Relaxed structures from a DFT study of Y at the coincidence interface of Cu(111) with Ta-terminated trigonal Ta2N(0001)

They can include metastable forms and reference structures, such as a clean host or a free molecule. Learned potentials proposed many of the starting structures, and made any amorphous part.

A periodic cell (Cu90N18Ta36Y), relaxed in r2SCAN with the first 31 atoms held:
145
Lattice="8.849 2.1896 0 -6.3207 6.5687 0 0 0 24.4581" pbc="T T T"
N 0.414 4.614 19.546
N 3.371 5.349 19.546
N 1.256 7.543 19.546
N -0.437 1.718 19.59
N 2.528 2.434 19.555
N 5.494 3.158 19.59
N -2.545 3.871 19.59
N -4.647 6.081 19.555
N -1.689 6.802 19.555
Ta 1.271 1.219 20.847
Ta 4.208 1.929 20.847
Ta -2.966 5.6 20.847
Ta 7.206 2.64 20.903
Ta -0.844 3.46 20.903
Ta 2.095 4.14 20.853
Ta 4.999 4.837 20.903
Ta 0.005 6.324 20.853
Ta 2.941 7.042 20.853
Cu 0.53 4.938 23.033
Cu 3.032 5.288 23.033
Cu -3.376 7.295 23.031
Cu 1.479 7.28 23.033
Cu 0.284 0.52 23.115
Cu 1.645 2.766 23.072
Cu 4.096 3.133 23.115
Cu -1.868 5.094 23.115
Cu -4.493 5.151 23.072
Cu -0.961 7.4 23.072
Cu -0.794 2.678 23.284
Cu 6.504 2.988 23.284
Cu 5.651 5.271 23.284
Cu 2.953 2.181 0.7
Cu 7.931 2.175 0.74
Cu -0.808 4.326 0.74
Cu 1.734 4.363 0.661
Cu 4.226 4.441 0.739
Cu 0.37 6.524 0.661
Cu -4.645 6.582 0.7
Cu -2.129 6.558 0.7
Cu 2.923 6.624 0.66
Cu 0.463 2.137 0.788
Cu 5.399 2.17 0.786
Cu -3.362 4.445 0.786
Cu 6.733 4.377 0.863
Cu 1.671 5.834 2.732
Cu -0.84 1.448 2.806
Cu 4.189 1.439 2.792
Cu 1.693 1.454 2.793
Cu 2.94 3.645 2.759
Cu 5.448 3.634 2.804
Cu -2.124 3.664 2.805
Cu 0.428 3.652 2.778
Cu -0.859 5.831 2.761
Cu 4.183 5.85 2.775
Cu -3.393 5.853 2.793
Cu 0.403 8.001 2.776
Cu 2.933 8.028 2.76
Cu 0.406 0.718 4.824
Cu -0.864 2.923 4.813
Cu 1.667 2.923 4.828
Cu 4.191 2.91 4.825
Cu 6.734 2.906 4.811
Cu -4.664 5.095 4.825
Cu -2.124 5.106 4.826
Cu 0.408 5.11 4.834
Cu 2.92 5.101 4.831
Cu 5.449 5.093 4.811
Cu -3.389 7.291 4.837
Cu -0.851 7.285 4.829
Cu 1.671 7.281 4.832
Cu 0.374 2.197 6.836
Cu 5.482 2.19 6.84
Cu -3.398 4.338 6.837
Cu 6.717 4.368 6.84
Cu 2.932 2.194 6.852
Cu 7.977 2.178 6.877
Cu -0.864 4.364 6.88
Cu 1.663 4.377 6.922
Cu 4.192 4.373 6.876
Cu -2.119 6.545 6.854
Cu -4.672 6.554 6.851
Cu 0.404 6.553 6.925
Cu 2.92 6.555 6.921
Cu 4.252 1.442 8.821
Cu 1.628 1.505 8.816
Cu -3.433 5.768 8.819
Cu -0.903 1.482 8.902
Cu -2.148 3.593 8.908
Cu 2.993 3.64 8.94
Cu 5.495 3.646 8.906
Cu -0.901 5.764 8.949
Cu 2.884 8.076 8.941
Cu 0.389 3.639 8.958
Cu 4.189 5.818 8.96
Cu 0.398 8.021 8.964
Cu 1.66 5.829 9.05
Cu 0.284 0.906 10.934
Cu 4.393 2.9 10.939
Cu 1.748 3.088 10.945
Cu -2.246 4.911 10.948
Cu -4.872 5.079 10.95
Cu -0.763 7.12 10.958
Cu -0.864 2.944 11.119
Cu 6.736 2.901 11.121
Cu 5.421 5.08 11.121
Y -3.408 7.28 11.09
Cu 0.378 5.066 11.162
Cu 2.965 5.095 11.158
Cu 1.633 7.336 11.161
Ta 5.905 1.481 13.323
Ta 0.803 2.924 13.319
Ta 3.76 3.665 13.32
Ta -1.253 5.125 13.32
Ta 4.636 6.548 13.32
Ta 2.52 8.732 13.32
Ta 6.731 4.38 13.375
Ta 1.675 5.841 13.374
Ta 2.945 0.734 13.792
N -0.426 1.69 14.656
N 2.482 2.542 14.703
N 5.455 3.169 14.659
N -2.526 3.905 14.658
N 0.415 4.622 14.658
N 3.362 5.357 14.659
N -4.715 6.004 14.705
N -1.582 6.788 14.707
N 1.254 7.544 14.659
Ta 7.154 2.676 15.927
Ta -0.848 3.41 15.926
Ta 5.046 4.872 15.926
Ta 1.24 1.224 15.954
Ta 4.215 1.959 15.953
Ta 2.099 4.142 15.959
Ta -2.951 5.587 15.954
Ta -0.002 6.328 15.958
Ta 2.941 7.057 15.959
Ta 5.894 1.464 18.302
Ta 8.838 2.194 18.303
Ta 0.829 2.911 18.301
Ta 3.797 3.645 18.302
Ta 6.736 4.373 18.29
Ta -1.275 5.095 18.302
Ta 1.679 5.835 18.31
Ta 4.636 6.557 18.301
Ta -3.376 7.293 18.28

A slab (Cu91N18Ta36Y), relaxed in r2SCAN with the first 31 atoms held:
146
Lattice="8.849 2.1896 0 -6.3207 6.5687 0 0 0 35.14" pbc="T T F"
N -0.431 1.711 12.709
N 2.533 2.427 12.674
N 5.499 3.151 12.709
N -2.539 3.864 12.709
N 0.419 4.607 12.664
N 3.376 5.342 12.664
N -4.642 6.074 12.674
N -1.684 6.795 12.674
N 1.262 7.536 12.664
Ta 1.276 1.212 13.966
Ta 4.213 1.922 13.966
Ta 7.211 2.633 14.022
Ta -0.839 3.453 14.022
Ta 2.1 4.133 13.972
Ta 5.005 4.83 14.022
Ta -2.961 5.592 13.966
Ta 0.01 6.317 13.972
Ta 2.946 7.035 13.972
Cu 0.289 0.513 16.234
Cu 1.651 2.758 16.191
Cu 4.101 3.126 16.234
Cu 0.535 4.931 16.152
Cu -4.488 5.143 16.191
Cu -1.862 5.087 16.234
Cu 3.038 5.28 16.152
Cu -3.371 7.288 16.15
Cu 1.484 7.273 16.152
Cu -0.956 7.393 16.191
Cu -0.789 2.671 16.403
Cu 6.509 2.981 16.403
Cu 5.657 5.264 16.403
Y 1.262 1.228 4.072
Ta 0.836 2.928 6.509
Ta 3.787 3.633 6.47
Ta 6.751 4.367 6.466
Ta -1.265 5.098 6.481
Ta 1.684 5.83 6.486
Ta 4.633 6.568 6.47
Ta -3.354 7.283 6.503
Ta -0.421 8.02 6.48
Ta 2.514 8.737 6.503
N -0.429 1.694 7.78
N 2.533 2.426 7.779
N 5.477 3.163 7.766
N -2.533 3.875 7.767
N 0.411 4.646 7.785
N 3.381 5.34 7.767
N -4.635 6.068 7.778
N -1.654 6.794 7.782
N 1.238 7.512 7.785
Ta 1.264 1.208 9.043
Ta 4.216 1.94 9.042
Ta 7.159 2.669 9.046
Ta -0.846 3.398 9.046
Ta 2.11 4.13 9.045
Ta 5.057 4.858 9.047
Ta -2.95 5.584 9.042
Ta 2.949 7.044 9.045
Ta -0.002 6.316 9.067
Ta 0.839 2.904 11.396
Ta 3.797 3.634 11.401
Ta 6.743 4.367 11.42
Ta -1.271 5.094 11.407
Ta 1.688 5.827 11.397
Ta 4.641 6.556 11.399
Ta -3.371 7.287 11.389
Ta -0.422 8.024 11.406
Ta 2.531 8.753 11.396
Cu 2.961 2.168 18.296
Cu 7.942 2.164 18.339
Cu -0.801 4.315 18.34
Cu 1.741 4.349 18.255
Cu 4.237 4.425 18.34
Cu -2.119 6.548 18.297
Cu 0.38 6.515 18.255
Cu -4.635 6.567 18.297
Cu 2.935 6.609 18.257
Cu 0.466 2.122 18.389
Cu 5.411 2.163 18.388
Cu -3.348 4.428 18.391
Cu 6.742 4.365 18.468
Cu 1.684 5.817 20.332
Cu -0.832 1.43 20.439
Cu 1.702 1.433 20.412
Cu 4.198 1.427 20.411
Cu -2.106 3.645 20.44
Cu 0.438 3.628 20.392
Cu 2.952 3.626 20.372
Cu 5.463 3.624 20.439
Cu -3.376 5.837 20.413
Cu -0.848 5.816 20.373
Cu 4.203 5.834 20.392
Cu 0.412 7.992 20.391
Cu 2.948 8.012 20.373
Cu 0.419 5.085 22.439
Cu 2.94 5.079 22.438
Cu 1.684 7.263 22.437
Cu 0.424 0.694 22.472
Cu -0.842 2.893 22.476
Cu 1.683 2.891 22.46
Cu 4.201 2.888 22.473
Cu 6.739 2.884 22.475
Cu -4.641 5.08 22.46
Cu -2.11 5.09 22.474
Cu 5.47 5.082 22.476
Cu -3.375 7.27 22.485
Cu -0.848 7.268 22.46
Cu 0.415 2.157 24.531
Cu 2.939 2.161 24.536
Cu 5.469 2.16 24.531
Cu 8.001 2.154 24.524
Cu 6.735 4.349 24.533
Cu -3.377 4.351 24.531
Cu -0.846 4.353 24.524
Cu 1.677 4.351 24.515
Cu 4.201 4.351 24.525
Cu -4.641 6.536 24.536
Cu -2.112 6.542 24.536
Cu 0.416 6.539 24.515
Cu 2.942 6.537 24.515
Cu -0.853 1.419 26.584
Cu 1.675 1.42 26.59
Cu 4.203 1.423 26.59
Cu -2.114 3.612 26.584
Cu 0.412 3.611 26.581
Cu 2.936 3.612 26.584
Cu 5.465 3.613 26.584
Cu -3.379 5.8 26.591
Cu -0.85 5.802 26.584
Cu 1.675 5.801 26.577
Cu 4.202 5.802 26.582
Cu 0.412 7.99 26.582
Cu 2.94 7.988 26.584
Cu 0.41 0.688 28.628
Cu -0.853 2.878 28.624
Cu 1.674 2.878 28.627
Cu 4.203 2.88 28.628
Cu 6.731 2.879 28.624
Cu -4.645 5.067 28.628
Cu -2.115 5.069 28.627
Cu 0.413 5.068 28.623
Cu 2.939 5.069 28.624
Cu 5.468 5.069 28.625
Cu -3.381 7.258 28.632
Cu -0.851 7.258 28.626
Cu 1.676 7.257 28.623

A slab (Cu91N18Ta36Y), relaxed in r2SCAN with the first 31 atoms held:
146
Lattice="8.849 2.1896 0 -6.3207 6.5687 0 0 0 35.14" pbc="T T F"
N -0.431 1.711 12.709
N 2.533 2.427 12.674
N 5.499 3.151 12.709
N -2.539 3.864 12.709
N 0.419 4.607 12.664
N 3.376 5.342 12.664
N -4.642 6.074 12.674
N -1.684 6.795 12.674
N 1.262 7.536 12.664
Ta 1.276 1.212 13.966
Ta 4.213 1.922 13.966
Ta 7.211 2.633 14.022
Ta -0.839 3.453 14.022
Ta 2.1 4.133 13.972
Ta 5.005 4.83 14.022
Ta -2.961 5.592 13.966
Ta 0.01 6.317 13.972
Ta 2.946 7.035 13.972
Cu 0.289 0.513 16.234
Cu 1.651 2.758 16.191
Cu 4.101 3.126 16.234
Cu 0.535 4.931 16.152
Cu -4.488 5.143 16.191
Cu -1.862 5.087 16.234
Cu 3.038 5.28 16.152
Cu -3.371 7.288 16.15
Cu 1.484 7.273 16.152
Cu -0.956 7.393 16.191
Cu -0.789 2.671 16.403
Cu 6.509 2.981 16.403
Cu 5.657 5.264 16.403
Y 2.942 7.047 4.074
Ta -0.005 0.011 6.506
Ta 0.841 2.91 6.48
Ta 3.792 3.651 6.469
Ta -4.195 4.364 6.505
Ta 6.742 4.371 6.476
Ta -1.265 5.098 6.48
Ta 1.673 5.817 6.514
Ta -3.378 7.282 6.47
Ta -0.411 8.018 6.47
N -0.432 1.728 7.784
N 2.536 2.421 7.766
N 5.474 3.149 7.766
N -2.495 3.872 7.784
N 0.394 4.586 7.785
N 3.376 5.338 7.78
N -4.631 6.076 7.779
N -1.687 6.811 7.766
N 1.258 7.537 7.781
Ta 1.266 1.21 9.042
Ta 4.214 1.938 9.044
Ta 7.16 2.668 9.046
Ta 2.108 4.124 9.045
Ta 5.058 4.854 9.046
Ta -2.947 5.589 9.042
Ta -0.004 6.316 9.045
Ta 2.949 7.047 9.046
Ta -0.843 3.396 9.067
Ta 0.841 2.905 11.406
Ta 3.797 3.634 11.401
Ta 6.741 4.366 11.427
Ta -1.27 5.098 11.407
Ta 1.686 5.828 11.387
Ta 4.64 6.555 11.396
Ta -3.371 7.287 11.392
Ta -0.421 8.022 11.4
Ta 2.53 8.752 11.397
Cu 2.962 2.171 18.297
Cu 7.943 2.167 18.339
Cu -0.801 4.317 18.34
Cu 1.741 4.352 18.255
Cu 4.237 4.428 18.339
Cu 0.381 6.518 18.255
Cu -4.634 6.57 18.297
Cu -2.118 6.551 18.297
Cu 2.936 6.612 18.257
Cu 0.467 2.125 18.389
Cu 5.411 2.166 18.389
Cu -3.347 4.431 18.39
Cu 6.743 4.368 18.468
Cu 1.685 5.822 20.332
Cu -0.831 1.435 20.44
Cu 1.703 1.438 20.412
Cu 4.199 1.431 20.411
Cu -2.105 3.65 20.44
Cu 0.439 3.634 20.392
Cu 2.953 3.631 20.372
Cu 5.463 3.629 20.439
Cu -3.375 5.842 20.413
Cu -0.847 5.821 20.373
Cu 4.204 5.839 20.392
Cu 0.413 7.997 20.391
Cu 2.949 8.017 20.373
Cu 0.421 5.092 22.439
Cu 2.941 5.086 22.438
Cu 1.686 7.271 22.437
Cu 0.425 0.701 22.472
Cu -0.841 2.9 22.476
Cu 1.684 2.898 22.461
Cu 4.203 2.894 22.473
Cu 6.74 2.891 22.476
Cu -4.639 5.087 22.46
Cu -2.108 5.096 22.473
Cu 5.471 5.089 22.476
Cu -3.374 7.277 22.485
Cu -0.846 7.275 22.461
Cu 0.417 2.166 24.531
Cu 2.941 2.169 24.536
Cu 5.47 2.168 24.532
Cu 8.002 2.162 24.525
Cu -3.376 4.359 24.531
Cu -0.845 4.361 24.524
Cu 1.678 4.359 24.515
Cu 4.203 4.359 24.525
Cu 6.737 4.357 24.533
Cu -4.639 6.544 24.536
Cu -2.11 6.55 24.536
Cu 0.417 6.548 24.515
Cu 2.944 6.545 24.515
Cu -0.851 1.428 26.584
Cu 1.677 1.429 26.59
Cu 4.205 1.432 26.591
Cu -2.113 3.622 26.584
Cu 0.414 3.621 26.581
Cu 2.938 3.622 26.584
Cu 5.467 3.623 26.584
Cu -3.377 5.81 26.591
Cu -0.848 5.812 26.584
Cu 1.677 5.811 26.577
Cu 4.204 5.811 26.582
Cu 0.414 7.999 26.582
Cu 2.942 7.997 26.584
Cu 0.412 0.697 28.628
Cu -0.851 2.888 28.624
Cu 1.676 2.888 28.627
Cu 4.205 2.889 28.628
Cu 6.733 2.888 28.624
Cu -4.643 5.077 28.628
Cu -2.113 5.078 28.627
Cu 0.415 5.077 28.623
Cu 2.941 5.078 28.624
Cu 5.47 5.079 28.625
Cu -3.379 7.267 28.632
Cu -0.849 7.268 28.626
Cu 1.678 7.266 28.624

A slab (Cu90N18Ta36Y), relaxed in r2SCAN with the first 31 atoms held:
145
Lattice="8.849 2.1896 0 -6.3207 6.5687 0 0 0 35.14" pbc="T T F"
N -0.431 1.711 12.709
N 2.533 2.427 12.674
N 5.499 3.151 12.709
N -2.539 3.864 12.709
N 0.419 4.607 12.664
N 3.376 5.342 12.664
N -4.642 6.074 12.674
N -1.684 6.795 12.674
N 1.262 7.536 12.664
Ta 1.276 1.212 13.966
Ta 4.213 1.922 13.966
Ta 7.211 2.633 14.022
Ta -0.839 3.453 14.022
Ta 2.1 4.133 13.972
Ta 5.005 4.83 14.022
Ta -2.961 5.592 13.966
Ta 0.01 6.317 13.972
Ta 2.946 7.035 13.972
Cu 0.289 0.513 16.234
Cu 1.651 2.758 16.191
Cu 4.101 3.126 16.234
Cu 0.535 4.931 16.152
Cu -4.488 5.143 16.191
Cu -1.862 5.087 16.234
Cu 3.038 5.28 16.152
Cu -3.371 7.288 16.15
Cu 1.484 7.273 16.152
Cu -0.956 7.393 16.191
Cu -0.789 2.671 16.403
Cu 6.509 2.981 16.403
Cu 5.657 5.264 16.403
Ta 0.84 2.911 6.502
Ta 3.792 3.641 6.502
Ta 6.74 4.37 6.498
Ta -1.266 5.098 6.502
Ta 1.684 5.83 6.507
Ta 4.634 6.559 6.502
Ta -3.373 7.29 6.501
Ta -0.422 8.021 6.502
Ta 2.525 8.751 6.501
N -0.425 1.693 7.778
N 2.527 2.422 7.777
N 5.478 3.154 7.779
N -2.528 3.88 7.779
N 0.418 4.61 7.779
N 3.373 5.341 7.779
N -4.636 6.072 7.777
N -1.687 6.802 7.778
N 1.262 7.534 7.779
Ta 1.263 1.206 9.038
Ta 4.213 1.935 9.039
Ta 7.162 2.665 9.043
Ta -0.843 3.394 9.043
Ta 2.107 4.125 9.041
Ta 5.056 4.856 9.043
Ta -2.951 5.585 9.038
Ta -0.001 6.313 9.041
Ta 2.948 7.045 9.041
Ta 0.838 2.905 11.396
Ta 3.797 3.634 11.397
Ta 6.742 4.368 11.417
Ta -1.27 5.096 11.397
Ta 1.685 5.827 11.387
Ta 4.64 6.555 11.396
Ta -3.371 7.287 11.388
Ta -0.422 8.022 11.396
Ta 2.53 8.752 11.396
Cu 2.962 2.174 18.298
Cu 7.943 2.17 18.34
Cu -0.801 4.319 18.341
Cu 1.741 4.355 18.255
Cu 4.237 4.431 18.34
Cu 0.381 6.52 18.255
Cu -4.634 6.573 18.298
Cu -2.119 6.554 18.298
Cu 2.936 6.614 18.255
Cu 0.468 2.128 18.391
Cu 5.41 2.168 18.391
Cu -3.347 4.435 18.391
Cu 6.743 4.37 18.469
Cu 1.686 5.828 20.332
Cu -0.829 1.439 20.441
Cu 1.705 1.441 20.418
Cu 4.198 1.435 20.417
Cu 0.441 3.638 20.392
Cu 2.953 3.636 20.373
Cu 5.463 3.633 20.44
Cu -2.104 3.655 20.441
Cu -3.373 5.848 20.418
Cu -0.846 5.826 20.374
Cu 4.205 5.846 20.392
Cu 0.412 8.001 20.392
Cu 2.95 8.022 20.373
Cu 0.424 5.097 22.438
Cu 2.943 5.094 22.438
Cu 1.685 7.277 22.437
Cu 0.429 0.705 22.476
Cu -0.837 2.905 22.474
Cu 1.688 2.901 22.466
Cu 4.201 2.899 22.476
Cu 6.74 2.895 22.474
Cu -4.637 5.096 22.464
Cu -2.106 5.104 22.477
Cu 5.471 5.098 22.474
Cu -3.373 7.282 22.504
Cu -0.847 7.28 22.465
Cu 0.425 2.167 24.535
Cu 5.465 2.172 24.535
Cu 8.004 2.17 24.52
Cu -3.373 4.374 24.535
Cu -0.842 4.367 24.519
Cu 1.682 4.366 24.514
Cu 4.205 4.365 24.52
Cu 6.738 4.364 24.518
Cu 0.419 6.553 24.515
Cu 2.945 6.554 24.515
Cu 2.943 2.172 24.561
Cu -4.634 6.553 24.561
Cu -2.111 6.559 24.56
Cu -0.854 1.442 26.57
Cu -2.111 3.624 26.57
Cu 0.407 3.633 26.568
Cu 2.941 3.631 26.584
Cu 5.476 3.634 26.57
Cu -0.845 5.822 26.583
Cu 1.68 5.82 26.586
Cu 4.21 5.81 26.569
Cu 0.423 8.015 26.569
Cu 2.945 8.006 26.584
Cu 1.694 1.429 26.654
Cu 4.192 1.433 26.653
Cu -3.374 5.837 26.653
Cu 0.335 0.685 28.617
Cu -0.835 2.869 28.631
Cu 6.703 2.902 28.631
Cu 1.638 2.962 28.617
Cu 4.227 2.98 28.617
Cu -4.677 5.02 28.616
Cu -2.052 5.03 28.615
Cu 0.411 5.108 28.644
Cu 2.928 5.074 28.644
Cu 5.491 5.115 28.632
Cu -0.773 7.28 28.615
Cu 1.7 7.272 28.645
Y -3.377 7.277 29.539

A slab (Cu90N18Ta36Y), relaxed in r2SCAN with the first 31 atoms held:
145
Lattice="8.849 2.1896 0 -6.3207 6.5687 0 0 0 35.14" pbc="T T F"
N -0.431 1.711 12.709
N 2.533 2.427 12.674
N 5.499 3.151 12.709
N -2.539 3.864 12.709
N 0.419 4.607 12.664
N 3.376 5.342 12.664
N -4.642 6.074 12.674
N -1.684 6.795 12.674
N 1.262 7.536 12.664
Ta 1.276 1.212 13.966
Ta 4.213 1.922 13.966
Ta 7.211 2.633 14.022
Ta -0.839 3.453 14.022
Ta 2.1 4.133 13.972
Ta 5.005 4.83 14.022
Ta -2.961 5.592 13.966
Ta 0.01 6.317 13.972
Ta 2.946 7.035 13.972
Cu 0.289 0.513 16.234
Cu 1.651 2.758 16.191
Cu 4.101 3.126 16.234
Cu 0.535 4.931 16.152
Cu -4.488 5.143 16.191
Cu -1.862 5.087 16.234
Cu 3.038 5.28 16.152
Cu -3.371 7.288 16.15
Cu 1.484 7.273 16.152
Cu -0.956 7.393 16.191
Cu -0.789 2.671 16.403
Cu 6.509 2.981 16.403
Cu 5.657 5.264 16.403
Ta 0.841 2.912 6.503
Ta 3.793 3.642 6.503
Ta 6.742 4.372 6.5
Ta -1.265 5.1 6.503
Ta 1.685 5.831 6.509
Ta 4.635 6.56 6.504
Ta -3.371 7.291 6.503
Ta -0.421 8.022 6.504
Ta 2.527 8.752 6.503
N -0.424 1.694 7.78
N 2.529 2.424 7.779
N 5.48 3.156 7.78
N -2.527 3.881 7.78
N 0.42 4.611 7.781
N 3.374 5.343 7.78
N -4.635 6.074 7.779
N -1.686 6.803 7.779
N 1.263 7.536 7.781
Ta 1.264 1.208 9.039
Ta 4.215 1.937 9.039
Ta 7.163 2.667 9.043
Ta -0.842 3.396 9.043
Ta 2.109 4.127 9.042
Ta 5.057 4.857 9.043
Ta -2.95 5.586 9.039
Ta 0 6.315 9.042
Ta 2.949 7.047 9.042
Ta 0.839 2.905 11.396
Ta 3.797 3.634 11.398
Ta 6.742 4.368 11.417
Ta -1.27 5.096 11.398
Ta 1.686 5.827 11.388
Ta 4.64 6.555 11.396
Ta -3.371 7.287 11.389
Ta -0.422 8.023 11.396
Ta 2.53 8.753 11.397
Cu 2.963 2.169 18.297
Cu 7.942 2.163 18.337
Cu -0.8 4.316 18.342
Cu 1.741 4.35 18.256
Cu 4.237 4.426 18.34
Cu -2.118 6.548 18.3
Cu 0.381 6.515 18.258
Cu -4.632 6.568 18.294
Cu 2.935 6.609 18.257
Cu 0.467 2.125 18.387
Cu 5.411 2.164 18.389
Cu -3.347 4.429 18.391
Cu 6.743 4.367 18.47
Cu 1.685 5.818 20.334
Cu -0.832 1.428 20.434
Cu 1.702 1.436 20.407
Cu 4.201 1.428 20.416
Cu -2.106 3.647 20.445
Cu 0.438 3.632 20.395
Cu 2.954 3.627 20.373
Cu 5.462 3.627 20.441
Cu -3.373 5.838 20.416
Cu -0.847 5.817 20.381
Cu 4.204 5.834 20.393
Cu 0.411 7.992 20.392
Cu 2.953 8.014 20.366
Cu 2.941 5.081 22.443
Cu 1.691 7.267 22.428
Cu 0.426 0.695 22.462
Cu -0.842 2.89 22.468
Cu 1.683 2.897 22.459
Cu 4.202 2.89 22.479
Cu 6.737 2.881 22.474
Cu -4.633 5.083 22.459
Cu -2.105 5.094 22.488
Cu 0.417 5.089 22.45
Cu 5.47 5.085 22.482
Cu -3.377 7.276 22.48
Cu -0.847 7.267 22.474
Cu 0.416 2.145 24.52
Cu 2.922 2.174 24.53
Cu 5.464 2.151 24.541
Cu 8.015 2.159 24.514
Cu -0.844 4.34 24.542
Cu 6.737 4.326 24.524
Cu -3.362 4.353 24.543
Cu 1.672 4.362 24.522
Cu 4.203 4.353 24.537
Cu -4.647 6.544 24.531
Cu 0.428 6.548 24.53
Cu 2.966 6.551 24.502
Cu -2.121 6.548 24.558
Cu 1.695 1.387 26.624
Cu -0.825 1.457 26.615
Cu 4.136 1.514 26.581
Cu -2.153 3.511 26.57
Cu 0.498 3.531 26.561
Cu 2.934 3.648 26.61
Cu 5.441 3.6 26.611
Cu -3.487 5.774 26.586
Cu 1.793 5.826 26.553
Cu 4.233 5.796 26.61
Cu 2.902 7.999 26.616
Cu 0.444 8.11 26.564
Y -0.84 5.803 27.136
Cu 0.407 0.697 28.651
Cu 1.669 2.893 28.658
Cu 4.205 2.879 28.671
Cu 6.725 2.885 28.654
Cu -0.853 2.974 28.657
Cu -4.651 5.073 28.663
Cu 2.917 5.076 28.664
Cu 5.47 5.089 28.667
Cu -3.311 7.223 28.668
Cu 1.595 7.221 28.655
Cu -2.186 5.044 29.334
Cu -0.854 7.341 29.339
Cu 0.464 5.038 29.356

A slab (Cu91N18Ta36Y, net moment 1.7 μB), relaxed in r2SCAN with the first 31 atoms held:
146
Lattice="8.849 2.1896 0 -6.3207 6.5687 0 0 0 35.14" pbc="T T F"
N -0.431 1.711 12.709
N 2.533 2.427 12.674
N 5.499 3.151 12.709
N -2.539 3.864 12.709
N 0.419 4.607 12.664
N 3.376 5.342 12.664
N -4.642 6.074 12.674
N -1.684 6.795 12.674
N 1.262 7.536 12.664
Ta 1.276 1.212 13.966
Ta 4.213 1.922 13.966
Ta 7.211 2.633 14.022
Ta -0.839 3.453 14.022
Ta 2.1 4.133 13.972
Ta 5.005 4.83 14.022
Ta -2.961 5.592 13.966
Ta 0.01 6.317 13.972
Ta 2.946 7.035 13.972
Cu 0.289 0.513 16.234
Cu 1.651 2.758 16.191
Cu 4.101 3.126 16.234
Cu 0.535 4.931 16.152
Cu -4.488 5.143 16.191
Cu -1.862 5.087 16.234
Cu 3.038 5.28 16.152
Cu -3.371 7.288 16.15
Cu 1.484 7.273 16.152
Cu -0.956 7.393 16.191
Cu -0.789 2.671 16.403
Cu 6.509 2.981 16.403
Cu 5.657 5.264 16.403
Y 2.941 7.042 4.084
Ta -0.005 0.005 6.49
Ta 0.839 2.91 6.489
Ta 3.792 3.645 6.48
Ta -4.202 4.365 6.49
Ta 6.741 4.37 6.485
Ta -1.266 5.098 6.489
Ta 1.675 5.82 6.497
Ta -3.375 7.287 6.481
Ta -0.418 8.02 6.481
N -0.433 1.724 7.787
N 2.532 2.421 7.771
N 5.475 3.151 7.772
N -2.499 3.872 7.787
N 0.396 4.588 7.788
N 3.372 5.345 7.78
N -4.638 6.071 7.779
N -1.688 6.808 7.771
N 1.265 7.534 7.78
Ta 1.264 1.21 9.041
Ta 4.213 1.937 9.045
Ta 7.159 2.668 9.045
Ta 2.107 4.124 9.044
Ta 5.058 4.855 9.045
Ta -2.949 5.587 9.041
Ta -0.005 6.315 9.044
Ta 2.948 7.047 9.049
Ta -0.844 3.396 9.071
Ta 0.841 2.904 11.404
Ta 3.797 3.634 11.398
Ta 6.741 4.366 11.425
Ta -1.27 5.098 11.405
Ta 1.685 5.827 11.389
Ta 4.641 6.555 11.398
Ta -3.371 7.287 11.389
Ta -0.422 8.022 11.397
Ta 2.53 8.753 11.398
Cu 2.962 2.171 18.296
Cu 7.943 2.167 18.339
Cu -0.801 4.317 18.339
Cu 1.741 4.352 18.255
Cu 4.237 4.428 18.339
Cu 0.381 6.518 18.255
Cu -4.634 6.57 18.297
Cu -2.118 6.551 18.297
Cu 2.936 6.612 18.257
Cu 0.467 2.125 18.389
Cu 5.411 2.166 18.389
Cu -3.347 4.431 18.39
Cu 6.743 4.368 18.468
Cu 1.685 5.822 20.331
Cu -0.831 1.435 20.439
Cu 1.703 1.438 20.412
Cu 4.199 1.431 20.411
Cu -2.105 3.65 20.44
Cu 0.439 3.634 20.392
Cu 2.953 3.631 20.372
Cu 5.464 3.629 20.439
Cu -3.375 5.842 20.413
Cu -0.847 5.821 20.372
Cu 4.204 5.839 20.391
Cu 0.413 7.997 20.391
Cu 2.949 8.018 20.373
Cu 0.421 5.092 22.439
Cu 2.942 5.086 22.438
Cu 1.686 7.271 22.437
Cu 0.425 0.701 22.472
Cu -0.841 2.9 22.476
Cu 1.684 2.898 22.46
Cu 4.203 2.894 22.472
Cu 6.74 2.891 22.475
Cu -4.639 5.088 22.46
Cu -2.108 5.097 22.473
Cu 5.471 5.089 22.476
Cu -3.374 7.277 22.484
Cu -0.846 7.275 22.46
Cu 0.417 2.166 24.53
Cu 2.941 2.17 24.536
Cu 5.471 2.168 24.531
Cu 8.003 2.162 24.524
Cu -3.375 4.359 24.531
Cu -0.844 4.361 24.523
Cu 1.679 4.359 24.514
Cu 4.203 4.359 24.524
Cu 6.737 4.357 24.532
Cu -4.639 6.544 24.536
Cu 0.418 6.548 24.514
Cu 2.944 6.545 24.514
Cu -2.11 6.55 24.536
Cu -0.851 1.428 26.583
Cu 1.677 1.429 26.59
Cu 4.206 1.432 26.59
Cu -2.112 3.622 26.584
Cu 0.414 3.621 26.581
Cu 2.938 3.622 26.584
Cu 5.467 3.623 26.584
Cu -3.377 5.81 26.591
Cu -0.848 5.812 26.583
Cu 1.678 5.811 26.576
Cu 4.205 5.811 26.582
Cu 0.414 7.999 26.581
Cu 2.943 7.997 26.584
Cu 0.413 0.697 28.628
Cu -0.85 2.888 28.624
Cu 1.677 2.888 28.626
Cu 4.205 2.89 28.627
Cu 6.733 2.889 28.624
Cu -4.643 5.077 28.627
Cu -2.113 5.078 28.627
Cu 0.415 5.078 28.623
Cu 2.941 5.078 28.624
Cu 5.47 5.079 28.625
Cu -3.379 7.267 28.632
Cu -0.849 7.268 28.626
Cu 1.678 7.266 28.623
